Formula  Space group  Functional  Result
Sr2LaScO5  P4/mmm  r2SCAN meta-GGA  formation energy per atom -3.4 eV/atom
orthorhombic Ag3AlGe2  Pmma  r2SCAN meta-GGA  mean atomic volume 19 Å3/atom